Computed values

compound & symmetry & case & theory & remark & isotropic ¹¹⁹Sn hyperfine coupling constant A_iso [MHz] & anisotropic ¹¹⁹Sn hyperfine coupling constant b (A∥ = a + 2b) [MHz] \\
\hline
rutile stannic oxide & No. 136 & N-N pair (N_O–N_O), charge -1, spin 1/2, about Cs symmetry, nucleus: Sn with 1 N at 2.02 Å and 5 O at 2.08 to 2.10 Å, 4.18 Å from the atom with the most spin, mean of 2 alike & DD-PBE0 on HSE06 geometries & the isotropic part lacks core polarization & 30.8 & 0.58 \\